Computed values

r²SCAN+rVV10 predicts that CrGeTe3 [Cmc21] has an energy of formation of -0.21 eV/atom.

r2SCAN predicts that CaBi2SnO6 (calcium bismuth tin oxide) [#146] has an energy of formation of -1.85 eV/atom.

r²SCAN+rVV10 predicts that CsLi2SbS4 [#121] has an energy of formation of -0.99 eV/atom.

r2SCAN predicts that the Ni-Cu-Ga compound NiCu5Ga2 [#123] has an energy of formation of -0.12 eV/atom.

r²SCAN+rVV10 predicts that K2NaIrBr6 (potassium sodium iridium bromide) [#148] has an energy of formation of -1.27 eV/atom.

r2SCAN gives the W-Ru-Al compound WRu4Al3 [#139] an energy of formation of -0.67 eV/atom.

r2SCAN predicts that Hf4CN [#109] has an energy of formation of -1.04 eV/atom.

r2SCAN predicts that NiAu6Zn2 [C2/m] has an energy of formation of -0.09 eV/atom.

r2SCAN gives the Ca-In-Al compound Ca2In8Al [#123] an energy of formation of -0.27 eV/atom.

r2SCAN gives Ta2V4C3As3 [#15] an energy of formation of -0.63 eV/atom.

r2SCAN predicts that Ti2NiSi2 (titanium nickel silicide) [#12] has an energy of formation of -0.81 eV/atom.

r²SCAN+U predicts that BaWF5 (barium tungsten fluoride) [#15] has an energy of formation of -3.20 eV/atom.

r2SCAN gives BaRh(PO4)2 [#12] an energy of formation of -2.27 eV/atom.

r2SCAN gives Rb2NaPuOF5 [I4mm] an energy of formation of -3.25 eV/atom.

r2SCAN predicts that BaCa11 [P6/mmm] has an energy of formation of 0.03 eV/atom.

r2SCAN predicts that the Hf-Ni-Zn compound HfNiZn [#189] has an energy of formation of -0.44 eV/atom.

r2SCAN gives Ba4NiGa3 [Pmm2] an energy of formation of -0.33 eV/atom.

r2SCAN predicts that Sc5As2S [#62] has an energy of formation of -1.35 eV/atom.

r2SCAN gives the Y-Mn-Co compound Y2Mn2Co15 [#166] an energy of formation of -0.11 eV/atom.

r2SCAN gives Ba3TaN3Cl2 [#185] an energy of formation of -1.88 eV/atom.

r²SCAN+U predicts that NiP2TeO8 [#2] has an energy of formation of -1.91 eV/atom.

r²SCAN+rVV10 gives PdBrF [#166] an energy of formation of -0.85 eV/atom.

r2SCAN predicts that MgGa12Al7 [R-3] has an energy of formation of 0.10 eV/atom.

r2SCAN gives LaPdPb [P-62m] an energy of formation of -0.86 eV/atom.